With DFT-PBEsol, we obtain for MoCo3Al2 (space group P4/mmm) an energy of formation of -0.41 eV/atom.

With RPA@r²SCAN, we obtain for Sb₂H₈IBr (space group P4mm, No. 99) an energy of formation of 0.12 eV/atom.